Simulation summary

CrW₂VB₆ (Amm2) was studied in r²SCAN, where its magnetization M equals 0.00 μB per atom. CsRbV2H6 (P-6m2) was studied in HSE, where its magnetization M equals 0.00 μB per atom. AgLi₄Cl₅ (I4/m) was studied in r²SCAN, where its magnetization M equals 0.00 μB per atom. VBr2 (Pnn2) was studied in r2SCAN+rVV10, where its magnetization M equals 0.00 μB per atom. Al₂CsF₇ (P2/c) was studied in r2SCAN+rVV10, where its magnetization M equals 0.00 μB per atom. Within r²SCAN, Ba3AsAt3 (I4132) is found to have a magnetization M of 0.00 μB per atom. Within r²SCAN, LuPaIr2 (Cm) is found to have a magnetization M of 0.00 μB per atom. Within r2SCAN+U, FeCoF₇ (Imma) is found to have a magnetization M of 0.00 μB per atom. Within r²SCAN, FeCo₃NiSe₅ (C2) (remark: the magnetic order is undecided) is found to have a magnetization M of 0.00 μB per atom. SnTi₂MgO₆ (P-3) was studied in r2SCAN+rVV10, where its magnetization M equals 0.00 μB per atom. Cu₃CsO₂ (P-3m1) was studied in HSE, where its magnetization M equals 0.00 μB per atom. Within r²SCAN, TaSnMg₃N₅ (C2/m) is found to have a magnetization M of 0.00 μB per atom. CoNa₃F₆ (P-1) was studied in r2SCAN+U, where its magnetization M equals 0.00 μB per atom. TlI-type TlBr was studied in GGA-PBE, where its magnetization M equals 0.00 μB per atom. ZnCl2 (P42/nmc) was studied in r²SCAN, where its magnetization M equals 0.00 μB per atom. Within r2SCANh, NbSr₂O₃N (Cmc2₁) is found to have a magnetization M of 0.00 μB per atom.